Calculated properties

r2SCAN+rVV10 run on ZrNbI₆ (space group P3̄1m), fixed ZrVI₆ cell (remark: doubtful: a missing or small moment may come from starting with too little spin, or none) finished: DOS near EF (about ±0.2 eV) = 1.134 states/eV per atom
AM05 run on Zn₄Sb₂S (space group I4/mmm) finished: DOS near EF (about ±0.2 eV) = 0.388 states/eV per atom
MS-B86bl run on β-diniobium carbide (space group P3̄1m), uniaxial strain ε = -2% along [112̄0] finished: DOS near EF (about ±0.2 eV) = 0.422 states/eV per atom
r2SCAN run on In₂BSbAs₂ (space group Imm2) finished: DOS near EF (about ±0.2 eV) = 0.108 states/eV per atom
r2SCAN-L run on Ti₃NiGe₂Si₂ (space group Pmm2) finished: DOS near EF (about ±0.2 eV) = 0.522 states/eV per atom
AM05 run on CrB-type tungsten monoboride, +2.4% biaxial strain parallel to (001) finished: DOS near EF (about ±0.2 eV) = 0.446 states/eV per atom, average Fermi velocity = 6.334 10⁵ m/s
r2SCAN run on TaPt₂S₄Te₂ (space group C2/m), ε_biax = +4.5% in the (001) plane, all other strains zero finished: DOS near EF (about ±0.2 eV) = 0.499 states/eV per atom, energy relative to the unstrained structure = 41.28 meV atom⁻¹, mean in-plane normal stress in the tension-positive convention = 5.828 GPa
LDA (VWN) run on MnFeGe (space group Pmmn), +2.4% biaxial strain parallel to (001) finished: DOS near EF (about ±0.2 eV) = 0.664 states/eV per atom, degree of spin polarisation around EF = -39.69 %, maximum local spin moment = 2.651 μ_B